Simulation summary

SrAg2Sn3 [P6/mmm] by RPA@r²SCAN → formation energy -0.2 eV per atom
SnZr2Te3Se3 [P3m1] by MACE-MPA-0 (machine-learned potential) (remark: doubtful: it includes the strain energy of another functional's geometry) → formation energy -0.8 eV per atom
RuPdSb [F-43m] by WC (remark: doubtful: it includes the strain energy of another functional's geometry) → formation energy 0.1 eV per atom
Ti3Ga [I4/mmm] by DFT (PBEsol) → formation energy -0.3 eV per atom
IrPtNi2Al4 [I4mm] by r2SCAN meta-GGA → formation energy -0.8 eV per atom
CaLa3Au2Si2 [P1] by DFT (PBEsol) → formation energy -0.7 eV per atom
Co3PdNi2 [P2/m] by PET-OMat-S (machine-learned potential) → formation energy 0.1 eV per atom
Co3PtCu2 [Amm2] by DFT (PBEsol) → formation energy 0.1 eV per atom